Computed values

crystal	symmetry	system	functional	result
YScRhPt	#99	-	r²SCAN+SOC	average DOS within approximately ±0.4 eV of the Fermi level 0.522 states/eV per atom
Au4In	#12	neutral Kr interstitial (Kr(i)), 30-atom cell	HISS	average DOS within approximately ±0.4 eV of the Fermi level 0.210 states/eV per atom
Pd3Te8	#148	Pt substitutional on Pd (PtPd), 1 in 9	HSE06	average DOS within approximately ±0.4 eV of the Fermi level 0.417 states/eV per atom
Nb3Si5C8	#156	N substitutional on C (NC) (site 4 of 8), 4.17% N	MS0	average DOS within approximately ±0.4 eV of the Fermi level 0.357 states/eV per atom
Nb6WIr	#38	neutral H interstitial (H(i)), 32-atom cell	N12	average DOS within approximately ±0.4 eV of the Fermi level 0.687 states/eV per atom
Ba2Sr8Mg	#123	neutral Sr monovacancy (VSr) (site 2 of 3), 33-atom cell	r²SCAN	average DOS within approximately ±0.4 eV of the Fermi level 1.437 states/eV per atom
Ba4CuAu2Zn	#8	-	HSE06	average DOS within approximately ±0.4 eV of the Fermi level 0.636 states/eV per atom; ΔH_mix relative to Ba4Au3Zn (Pmm2) and Ba4Cu3Zn (Pmm2) -1.120 meV/atom
HfNi4Al3	P4/mmm	Cd substituting for Al (site 3 of 3), 1 in 12	PBEsol	average DOS within approximately ±0.4 eV of the Fermi level 0.543 states/eV per atom
Ru3Pt	P63/mmc	Cu substituting for Ru, 1 in 18	HSE06	average DOS within approximately ±0.4 eV of the Fermi level 0.772 states/eV per atom
Ti4Nb3N7	#12	-	PBEsol	average DOS within approximately ±0.4 eV of the Fermi level 0.401 states/eV per atom
Zr5N2	#2	neutral O interstitial (O(i)), 28-atom cell	r²SCAN+D3(BJ)-ATM	average DOS within approximately ±0.4 eV of the Fermi level 0.595 states/eV per atom
BaAgAlH6	#216	Ga substitutional on Al (GaAl), 1 in 4	PBEsol	average DOS within approximately ±0.4 eV of the Fermi level 0.075 states/eV per atom
Nb3Zn	#223	-	PBEsol	average DOS within approximately ±0.4 eV of the Fermi level 1.249 states/eV per atom
Ti6Ru5Ir	#71	Mn substitutional on Ti (MnTi) (next to 2 Ir and 6 Ru), 1 in 12	r²SCAN+rVV10	average DOS within approximately ±0.4 eV of the Fermi level 0.265 states/eV per atom; spin polarization near the Fermi level 10.07 %; total spin moment per cell 4.739 Bohr magnetons; highest spin moment of any atom 4.046 Bohr magnetons
LaZnC	#12	Au substitutional on Zn (AuZn), 1 in 8	r²SCAN	average DOS within approximately ±0.4 eV of the Fermi level 0.665 states/eV per atom
Co5Ni6Cu	#65	-	r²SCAN+rVV10	average DOS within approximately ±0.4 eV of the Fermi level 0.836 states/eV per atom; spin polarization near the Fermi level -68.78 %; highest spin moment of any atom 2.008 Bohr magnetons